Calculated properties

compound; theory; shortest bond from adsorbate C to surface Ru [Å]; shortest bond from adsorbate O to surface Ru [Å]; longest C-C bond length within the adsorbate [Å]; longest C-O bond length within the adsorbate [Å]
CH2C(O)CHC(CH)O adsorbed on Ru(10-11); rev-vdW-DF2; 2.05; 2.10; 1.48; 1.37